Simulation summary

Within r²SCAN+rVV10, a free-standing (010) film of 10 cation layers cut from β (C2/m) Ga2O3 (indexed on a 12.2 × 3.0 × 5.8 Å cell, with 2 NH3 taken up on each face per 69 Å² cell) (remark: not checked against measurements) is found to have a mean bond length of NH2 bound to 2 cations (at the surface) of 1.98 Å, a mean Bader charge of NH2 bound to 2 cations (at the surface) of -0.46 e, a mean bond length of O bound to 2 cations (at the surface) of 1.84 Å, a mean Bader charge of O bound to 2 cations (at the surface) of -1.28 e, a mean bond length of O bound to 3 cations (at the surface) of 1.91 Å and a mean Bader charge of O bound to 3 cations (at the surface) of -1.28 e.
Within r²SCAN+rVV10, a polar o-phase (Pca21) ZrO2 (101) film with 8 layers of metal ions and vacuum on both sides (polar axis c, with 1 × (NH2⁻ added on the positive face and H⁺ added on the negative face) per 37 Å² cell) (remark: not checked against measurements) is found to have a mean bond length of NH2 bound to 2 cations (at the polarization's positive face) of 2.34 Å, a mean Bader charge of NH2 bound to 2 cations (at the polarization's positive face) of -0.63 e, a mean bond length of O bound to 2 cations (at the polarization's positive face) of 2.04 Å, a mean Bader charge of O bound to 2 cations (at the polarization's positive face) of -1.30 e, a mean bond length of O bound to 3 cations (at the polarization's positive face) of 2.14 Å and a mean Bader charge of O bound to 3 cations (at the polarization's positive face) of -1.33 e.
an unsupported 5-cation-layer Hf0.5Zr0.5O2 (-111) slab cleaved from the monoclinic P21/c phase (Hf and Zr in alternate planes, with 3 NH3 taken up on each face per 44 Å² cell) was studied in r²SCAN+rVV10 (remark: not checked against measurements; sensitive to the arrangement of H), where its mean bond length of NH2 bound to 2 cations (at the face with the higher vacuum level) equals 2.28 Å, its mean Bader charge of NH2 bound to 2 cations (at the face with the higher vacuum level) equals -0.64 e, its mean bond length of NH3 bound to 1 cation (at the face with the higher vacuum level) equals 2.44 Å, its mean Bader charge of NH3 bound to 1 cation (at the face with the higher vacuum level) equals 0.04 e, its mean bond length of O bound to 3 cations (at the face with the higher vacuum level) equals 2.12 Å and its mean Bader charge of O bound to 3 cations (at the face with the higher vacuum level) equals -1.32 e.
Within r²SCAN+rVV10, a free-standing (100) film of 6 cation layers cut from monoclinic (P21/c) HfO2 (with 2 × (O replaced by NH) on each face per 27 Å² cell) (remark: not checked against measurements) is found to have a mean bond length of NH2 bound to 2 cations (at the surface) of 2.25 Å, a mean Bader charge of NH2 bound to 2 cations (at the surface) of -0.60 e, a mean bond length of O bound to 2 cations (at the surface) of 2.00 Å, a mean Bader charge of O bound to 2 cations (at the surface) of -1.28 e, a mean bond length of O bound to 4 cations (at the surface) of 2.22 Å and a mean Bader charge of O bound to 4 cations (at the surface) of -1.38 e.